First-principles data

r2SCAN+rVV10 gives Si(110), with one H on each top Si atom, after replacing 0.8 H per nm² by F (1.25 nm² cell) a pre-modification mean Bader charge of surface Si that becomes bonded to 1 added F of 0.67 e, a mean Bader charge of surface Si bonded to 1 added F, after modification of 0.77 e, a mean Si–Si back-bond length before modification, for back bonds that stay intact, surface Si bonded to 1 of the added F of 2.345 Å and a ⟨d(Si–Si)⟩ of the intact back bonds after modification for surface Si bonded to 1 of the added F atoms of 2.347 Å. r2SCAN+rVV10 gives initially bare Si0.5Ge0.5(100), with buckled dimers (p(2×2)), after adsorbing 13.1 Br per nm² (1.23 nm² cell) (remark: a rebuilt layer, which a real surface needn't reach; one random arrangement of the alloy) a pre-modification mean Bader charge of surface Si that becomes bonded to 1 added Br of 0.11 e, a mean Bader charge of surface Si bonded to 1 added Br, after modification of 0.71 e, a pre-modification mean length of intact back-bonds to Ge and Si at surface Si sites that receive 1 added Br of 2.384 Å and a mean bond length of the unbroken Si–Ge and Si–Si backbonds after surface modification (surface Si bound to 1 of the added Br atoms) of 2.377 Å. r2SCAN+rVV10 gives initially bare Mo(100), after adsorbing 15.2 N per nm² (0.79 nm² cell) (remark: a rebuilt layer, which a real surface needn't reach; r2SCAN+rVV10's magnetism here may be an artefact) a pre-modification mean Bader charge of surface Mo that becomes bonded to 4 added N of -0.06 e, a mean Bader charge of surface Mo bonded to 4 added N, after modification of 1.28 e, a mean Mo–Mo back-bond length before modification, for back bonds that stay intact, surface Mo bonded to 4 of the added N of 2.708 Å and a ⟨d(Mo–Mo)⟩ of the intact back bonds after modification for surface Mo bonded to 4 of the added N atoms of 2.896 Å. r2SCAN+rVV10 predicts that the (0001) face of beta-Si3N4 bearing, per square nanometer, 6.0 F and 6.0 NH, then modified by adsorption of 4.0 HF per square nanometer (1.50 nm² cell) (remark: a rebuilt layer, which a real surface needn't reach) has a pre-modification mean Bader charge of surface N that becomes bonded to 1 added H of -2.42 e, a mean Bader charge of surface N bonded to 1 added H, after modification of -2.04 e, an initial mean bond distance to back-bonded Si neighbors, intact bonds, for surface N that takes up 1 added H of 1.728 Å and a post-modification average N–Si back-bond distance (unbroken bonds) at surface N sites with 1 added H of 1.686 Å.